{"compound": "Sr2MgGe2O7", "space_group": "P-421m", "method": "r²SCAN", "remark": "signs depend on the cell's orientation", "second harmonic generation (SHG) coefficient d14 [pm/V]": 0.16}
{"compound": "Ce1 H7 Mg2", "space_group": "P4_12_12, No. 92", "method": "r2SCAN and PBEsol+U", "ε∞": 6.71, "refractive index": 2.59, "linear birefringence": 0.040, "below-gap reflectance": 0.196, "optical polarizability [Å³ per formula unit]": 14.6}